CF2Ti2, neutral V_F center in a sheet, 45-atom supercell; DFT (r2SCAN); height between the outermost atoms 4.758 Å; mean outward shift of the defect site's first shell of neighbours 0.018 Å; largest shift of a host atom 0.024 Å
S4Se2SnW2, neutral V_W center (next to 3 S and 3 Se) in a sheet, 27-atom supercell; DFT (PBEsol); height between the outermost atoms 3.727 Å; mean outward shift of the defect site's first shell of neighbours 0.120 Å; largest shift of a host atom 0.682 Å
Cl6Mg2Mn, neutral Mn_Mg center in a sheet, 27-atom supercell; hybrid DFT (HSE06); height between the outermost atoms 2.771 Å; mean outward shift of the defect site's first shell of neighbours 0.033 Å; largest shift of a host atom 0.034 Å
Br2S2Zr, neutral V_Zr center in a sheet, 30-atom supercell; hybrid DFT (HSE06); height between the outermost atoms 4.361 Å; mean outward shift of the defect site's first shell of neighbours -0.025 Å; largest shift of a host atom 0.659 Å
BrPoRh, neutral V_Br center in a sheet, 36-atom supercell; hybrid DFT (HSE06); height between the outermost atoms 2.924 Å; mean outward shift of the defect site's first shell of neighbours 0.012 Å; largest shift of a host atom 0.069 Å
Ga4In2S3Te3, Sb_Te center (next to 1 Ga and 2 In) in a sheet, doped with 16.7% antimony; DFT (r2SCAN); height between the outermost atoms 5.605 Å; mean distance from the doped site to its 3 nearest neighbours 2.799 Å; change in area per atom -1.433 %
HBiSe2O6 (space group Cmc21), sheet, 3 layers; rVV10; height between the outermost atoms 23.41 Å; mean spacing of the layers 8.779 Å
Hf2PtSe3Te3, neutral V_Te center (site 1 of 3) in a sheet, 27-atom supercell; DFT (r2SCAN); height between the outermost atoms 3.746 Å; mean outward shift of the defect site's first shell of neighbours 0.102 Å; largest shift of a host atom 0.516 Å
PtS2, neutral S vacancy in a sheet, 36-atom cell; hybrid DFT (HSE06); height between the outermost atoms 2.482 Å; mean outward shift of the defect site's first shell of neighbours -0.029 Å; largest shift of a host atom 0.079 Å
ordered In0.5Ga0.5Te, neutral Te_Ga center in a sheet, 36-atom supercell; DFT (r2SCAN); height between the outermost atoms 5.514 Å; mean outward shift of the defect site's first shell of neighbours 0.373 Å; largest shift of a host atom 0.419 Å
Pd5Se2Sn, neutral V_Se center in a sheet, 32-atom supercell; DFT (r2SCAN); height between the outermost atoms 6.947 Å; mean outward shift of the defect site's first shell of neighbours -0.023 Å; largest shift of a host atom 0.051 Å
F2O6P2Zr, neutral V_P center in a sheet, 33-atom supercell; hybrid DFT (HSE06); height between the outermost atoms 6.302 Å; mean outward shift of the defect site's first shell of neighbours -0.413 Å; largest shift of a host atom 2.054 Å
trigonal HfPtS6Sn (space group P312, #149), nanosheet, 4 monolayers; r2SCAN+rVV10 (remark: doubtful: the cell may not be fully relaxed); height between the outermost atoms 20.68 Å; mean spacing of the layers 5.948 Å
CaO4Cl2, neutral O vacancy in a sheet, 28-atom cell; DFT (r2SCAN); height between the outermost atoms 4.243 Å; mean outward shift of the defect site's first shell of neighbours -0.594 Å; largest shift of a host atom 0.602 Å
ordered Zr0.5Ti0.5SeTe, neutral V_Se center in a sheet, 36-atom supercell; DFT (r2SCAN); height between the outermost atoms 3.593 Å; mean outward shift of the defect site's first shell of neighbours 0.416 Å; largest shift of a host atom 0.451 Å
HfZr2S3Se3, neutral Zr vacancy (site 2 of 2) in a sheet, 27-atom cell; DFT (r2SCAN); height between the outermost atoms 3.525 Å; mean outward shift of the defect site's first shell of neighbours 0.314 Å; largest shift of a host atom 1.559 Å